According to HSE06 hybrid DFT, orthorhombic CuRb2Sb in Cmcm, #63 has a calculated direct band gap of 1.75 eV and a density of 4.00 g/cm3.
At the r²SCAN+rVV10 level, monoclinic As3Sr in C2/m, #12 shows a calculated direct band gap of 0.82 eV.
At the HSE06 hybrid DFT level, HgAs2O6 in P-31m shows a calculated direct band gap of 3.52 eV.
According to HSE06 hybrid DFT, tetragonal AlCs2LuO4 in I-4, #82 has a calculated direct band gap of 5.00 eV, a density of 5.54 g/cm3 and an energy relative to the most stable decomposition products of 18 meV per atom.
According to HSE06 hybrid DFT, cubic InMgSc in F-43m, #216 has a calculated direct band gap of 0.79 eV.
According to HSE06 hybrid DFT, tetragonal BeP2Si in P-4m2, #115 has a calculated direct band gap of 1.71 eV.
According to HSE06 hybrid DFT, orthorhombic GeTe4Zr in Cmc21, #36 has a calculated direct band gap of 0.91 eV.
According to HSE06+D3, PtO2 in Pbcn has a calculated direct band gap of 2.00 eV, a density of 12.13 g/cm3 and an energy relative to the most stable decomposition products of 26 meV per atom. Experimentally, PtO2 (P-3m1) has a density of 10.2 g/cm³.
At the HSE06 hybrid DFT level, orthorhombic Mg2S5Y2 in Cmcm, #63 shows a calculated direct band gap of 2.95 eV.
At the DFT (PBE) level, triclinic Al4As2O11 in P-1, #2 shows a calculated direct band gap of 2.63 eV.
At the HSE06 hybrid DFT level, Na5TlO4 in P21212 shows a calculated direct band gap of 2.30 eV.
According to HSE06 hybrid DFT, PbPd2O6 in P-31m has a calculated direct band gap of 2.65 eV.
At the HSE06 hybrid DFT level, Cs2InSbBr6 in Fm-3m shows a calculated direct band gap of 0.46 eV.
According to HSE06 hybrid DFT, orthorhombic Li5N3Si in C2221, #20 has a calculated direct band gap of 4.74 eV.
According to HSE06+D3, monoclinic BrClPt in P21/c, #14 has a calculated direct band gap of 2.94 eV, a density of 7.12 g/cm3 and an energy relative to the most stable decomposition products of 6 meV per atom.
At the HSEsol level, orthorhombic CsO4PbTa in Pnma, #62 shows a calculated direct band gap of 5.09 eV, a calculated Eg (with SOC) of 4.74 eV, a density of 6.94 g/cm3 and an energy relative to the most stable decomposition products of 115 meV per atom.